formula	symmetry	functional	DOS near E_F (about ±0.2 eV) [states/eV per atom]
RuRh2In3	P4/mmm	GGA-PBEsol	0.362
PtPd2NiGe4	Pm	WC	0.302